DFT results

Formula	Symmetry	System	Theory	Remark	Result
TaTlS₃	Pnma	thallium on the sulfur site (TlS), Wyckoff position 4c at (0.31, 0.25, 0.5)	r2SCAN with HSE06 band edges	further charges may be stable	E(+3/+2) - E_VBM 0.64 eV; E_CBM - E(+3/+2) 0.46 eV
alpha-YSF (100) surface	P4/nmm	YSF-terminated, with YSF beneath, from the bulk band edges	r²SCAN	-	IP 5.81 eV
InBr2F	Immm	-	HSE06	-	calculated energy band gap of an isolated layer 4.22 eV
quadruple perovskite V₄Cu₃AgO₁₂ (100) surface	-	AgCu₃O₄-terminated, with 4 O beneath	r²SCAN	-	work function 4.41 eV